First-principles data

Formula	Symmetry	System	Method	Workfunction [eV]
Ta7Nb8C16Bi	P-1	(031) surface	r2SCAN meta-GGA	3.51
intermetallic ZrAgZn(21-30) surface	P63/mmc	-	r2SCAN meta-GGA	4.57
ZrNb3C4 (zirconium niobium carbide)	R-3m	(01-18) surface	r²SCAN+rVV10	3.55
CuAu-I-type MnIr(201) surface	-	-	r2SCAN meta-GGA	4.54
intermetallic Mn2Pt5Ga(221) surface	Cmmm	-	r2SCAN meta-GGA	5.04
intermetallic Hf4TaRu5(215) surface	P4/mmm	-	r2SCAN meta-GGA	3.60
tetragonal Mo5Si3(211) surface	I4/mcm	-	r2SCAN meta-GGA	4.56
Y4TiN5 (yttrium titanium nitride)	I4/mmm	(110) surface	r2SCAN meta-GGA	1.93
ThGe2 (thorium germanide)	Cmmm	(130) surface	r²SCAN+rVV10	3.99
intermetallic Sc3Rh4Zn(11-20) surface	R-3m	-	r2SCAN meta-GGA	4.10
TiFe6Ge6	P6/mmm	(10-11) surface	r2SCAN meta-GGA	4.61
HfAl	Pnma	(100) surface	r2SCAN meta-GGA	3.54